First-principles data

crystal	space group	system	functional	remark	result
TiIrZn2	F-43m	(110) surface, 10.8 Å film	DFT-HSE06	doubtful: the cell's symmetry or starting geometry may have kept it from a lower structure	near-Fermi-level density of states (DOS, window half-width ≈ 0.2 eV) 0.458 states/eV per atom
MgSc2InN	P4/mmm	O substituting for N, 1 in 8	DFT-HSE06	-	energy of substitution -2.1 eV
In6N2P3As	Cm	-	PBEsol+D3(BJ)	-	calculated E_gap (HOMO-LUMO) 0.000 eV
Sr2SnO4	P42/ncm	C substituting for O (site 1 of 3), 1 in 16	r2SCAN+rVV10	-	net spin magnetic moment per cell 2 Bohr magnetons; highest spin magnetic moment among all atomic sites 1.221 Bohr magnetons